{"compound": "Sc3Ni4Ge2Si2", "space_group": "Immm", "method": "r2SCAN", "CIE 1976 lightness": 76, "CIELAB red-green coordinate a*": -2, "CIELAB b* (+ yellow, − blue)": 1, "chroma C*": 3}
{"compound": "FrZnSbTe3", "space_group": "No. 63", "method": "r2SCAN+rVV10", "volume-specific absorption cross-section σ_abs/V of a small sphere in H₂O (400–700 nm) [μm²/μm³]": 12, "volume-specific absorption cross-section σ_abs/V of a small sphere in H₂O (700–1350 nm) [μm²/μm³]": 2.4}
{"compound": "GaSn4Sb5", "space_group": "No. 160", "system": "121Sb Mössbauer parameters", "method": "r2SCAN+rVV10", "average isomer shift relative to InSb [mm/s]": -0.70}
{"compound": "FrCuCl6", "space_group": "No. 2", "method": "r2SCAN+rVV10", "electric field gradient V_zz at Fr [×10²¹ V/m²]": -15.1, "francium electric field gradient (EFG) asymmetry parameter": 0.59, "electric field gradient V_zz at Cu [×10²¹ V/m²]": -12.7, "copper electric field gradient (EFG) asymmetry parameter": 0.09, "Cu quadrupolar coupling constant C_Q (absolute value) [MHz]": 67.3, "highest NQR transition frequency for Cu [MHz]": 33.7}
{"compound": "Ag2SnSe3", "space_group": "No. 36", "method": "r2SCAN+rVV10", "m_e* along c [m0]": 0.043, "conduction-band effective mass along b [m0]": 0.060, "electron effective mass along a [m0]": 0.084}
{"compound": "C24H24CuN6O8S2", "space_group": "No. 2", "method": "r2SCAN+rVV10", "electron DOS mass m_de [m0]": 7.6, "conduction band effective density of states N_c at 300 K [per cm³]": 5.3e+20, "gap to the next-higher conduction band in the same spin channel [eV]": 0.84, "energy separation to the opposite-spin conduction band minimum [eV]": 0.86, "hole effective mass m_h* [m0]": 1.4, "density of states effective mass of holes [m0]": 1.2}
{"compound": "GdAgO2", "space_group": "No. 194", "method": "r2SCAN shifted to the HSE06 gap", "RI at 589 nm (polarization ⊥ c)": 2.21, "n_c(589 nm)": 2.12}
{"compound": "InSn4", "space_group": "No. 65", "method": "r2SCAN", "calculated band gap with SOC [eV]": 0.00}
{"compound": "Y3NiAg", "space_group": "No. 12", "method": "r2SCAN", "unscreened plasma frequency [eV]": 2.49, "root-mean-square Fermi velocity [×10⁵ m/s]": 2.61, "resistivity–mean free path product (ρλ) [×10⁻¹⁶ Ω m²]": 22.6, "min. plasma freq. [eV]": 1.94, "ω_p,max [eV]": 3.17, "electrical resistivity times electron mean free path (ρ·λ) for transport along the best axis [×10⁻¹⁶ Ω m²]": 15.3}
{"compound": "Fr2TlCeF6", "space_group": "No. 225", "method": "HSE06", "highest Ce on-site moment magnitude within atom-centered spheres [μ_B]": 0.93}
{"compound": "Na3Y2CrO6", "space_group": "No. 12", "method": "r2SCAN+U", "E above hull [meV/atom]": 63, "calculated density [g/cm³]": 4.34}
{"compound": "ScCr2C2", "space_group": "No. 70", "method": "r2SCAN + spin-orbit coupling", "m_orb(Cr) for M ∥ b [μ_B]": -0.007, "orbital moment of Cr for c-axis magnetisation [μ_B]": -0.007}
{"compound": "C20H12Cl4N2O2", "space_group": "No. 2", "method": "r2SCAN+rVV10", "electron effective mass along a direction 2° from [10−1] [m0]": 1.1, "electron effective mass along a direction 5° from [1−11] [m0]": 5.0, "electron effective mass along a direction 16° from [110] [m0]": 8.9}
{"compound": "La2Ir4Ge3As", "space_group": "No. 115", "method": "r2SCAN", "interband part of Im ε(ω) at a photon energy of 0.5 eV": 40, "interband part of Im ε(ω) at a photon energy of 0.75 eV": 38, "interband part of Im ε(ω) at a photon energy of 1 eV": 35, "interband part of Im ε(ω) at a photon energy of 1.25 eV": 33, "interband part of Im ε(ω) at a photon energy of 1.5 eV": 22, "interband part of Im ε(ω) at a photon energy of 2 eV": 15}
{"compound": "hcp Os", "method": "r2SCAN", "E_f [eV/atom]": 0.0}
{"compound": "La2Ni3ZnGe4", "space_group": "No. 115", "method": "r2SCAN", "resistivity × MFP, worst axis [×10⁻¹⁶ Ω m²]": 29.5}